Compound, Symmetry, System, Functional, Distance between the top and bottom atomic planes of the slab [Å], Shortest interatomic distance [Å]
cubic rubidium borohydride(001) slab, F-43m, 13.9 Å film, GGA-PBE, 11.98, 1.231